Simulation summary

Task: estimate the HSE result for MgV<sub>5</sub>O<sub>12</sub> [C2, #5].
Answer: shortest distance from Mg to its first shell of neighbours 2.054 Å and longest distance from Mg to its first shell of neighbours 2.165 Å

Q: What does r²SCAN give for Ba6Sr5CaMg4 [C2/m]?
A: The shortest distance from Mg to its first shell of neighbours is 3.634 Å and the longest distance from Mg to its first shell of neighbours is 4.249 Å.

Q: What does r²SCAN give for MgCd<sub>2</sub>Zn<sub>3</sub>Te<sub>6</sub> [Cm, #8]?
A: The shortest distance from Mg to its first shell of neighbours is 2.748 Å and the longest distance from Mg to its first shell of neighbours is 2.798 Å.

Q: What does r²SCAN give for BaMg<sub>2</sub>Si<sub>2</sub>O<sub>7</sub> [C2/c, #15]?
A: The shortest distance from Mg to its first shell of neighbours is 1.952 Å and the longest distance from Mg to its first shell of neighbours is 2.202 Å.

Q: What does r²SCAN give for Mg2Ir2Ga3 [C2/m]?
A: The shortest distance from Mg to its first shell of neighbours is 2.735 Å and the longest distance from Mg to its first shell of neighbours is 3.332 Å.